Calculated properties

AgHg3Li12 (Pm-3m, No. 221)
functional: PW91
remark: doubtful
formation energy referenced to the Fm-3m phases of HgLi3 and AgLi3: 4.741 meV/atom